1. CdAg2ZrS4 in I-4: r2SCAN density 4.606 g/cm³, mean distance to the nearest neighbour 2.474 Å, lattice constant a 5.858 Å, lattice constant c 11.51 Å, mean distance from the Zr site to its 4 nearest neighbours 2.426 Å
2. Ba2Br5 in Ibam: r2SCAN density 4.823 g/cm³, mean distance to the nearest neighbour 3.224 Å, lattice constant a 8.666 Å, lattice constant b 17.03 Å, lattice constant c 6.290 Å, mean distance from the Br site to its first shell of neighbours 3.611 Å
3. L21 InCu2Lu: r2SCAN density 10.12 g/cm³, mean distance to the nearest neighbour 2.811 Å, lattice constant a 6.492 Å, mean distance from the Cu site to its 8 nearest neighbours 2.811 Å [experiment: a = 6.509 Å (MnCu2Al type)]
4. TaNbRu in Fmmm: r2SCAN density 12.07 g/cm³, mean distance to the nearest neighbour 2.683 Å, lattice constant a 5.378 Å, lattice constant b 8.715 Å, lattice constant c 8.805 Å, mean distance from the Ru site to its 10 nearest neighbours 2.687 Å
5. Sn8S3SeTe4 in R-3m: r2SCAN density 5.953 g/cm³, mean distance to the nearest neighbour 3.002 Å, lattice constant a 8.659 Å, lattice constant c 21.07 Å, mean distance from the Sn site to its 6 nearest neighbours 3.058 Å
6. CsAgBr2 in R-3m: r2SCAN density 4.931 g/cm³, mean distance to the nearest neighbour 3.112 Å, lattice constant a 4.499 Å, lattice constant c 23.09 Å, mean distance from the Ag site to its 6 nearest neighbours 2.969 Å
7. Cd3LiNaO4 in Cm: HSE06 density 5.601 g/cm³, mean distance to the nearest neighbour 2.106 Å, lattice constant a 11.60 Å, lattice constant b 3.464 Å, lattice constant c 8.409 Å, β of the conventional cell 130.8 °
8. Al5N2As3 in I-4m2: r2SCAN density 3.838 g/cm³, mean distance to the nearest neighbour 2.196 Å, lattice constant a 3.684 Å, lattice constant c 24.72 Å, mean distance from the Al site to its first shell of neighbours 2.200 Å